First-principles data

At the r2SCAN+rVV10 level, the reaction Nb-O + H2O → Nb-OH + H-O of one molecule with one Nb-O bond in amorphous phase of Nb2O5 (at one 1.91 Å bond picked as typical, with the attacked Nb bonded to 5 O, and the leaving O to 2 Nb at an angle of 151° to the bond, with the molecule beside it, before it reacts) (remark: a learned potential made the glass; other bonds change too) shows a distance from the attacked Nb to the leaving O of 1.88 Å, a distance from the attacked Nb to the molecule's O of 3.95 Å, a distance from the molecule's O to the transferred H of 0.97 Å and a distance from the leaving O to the transferred H of 5.33 Å.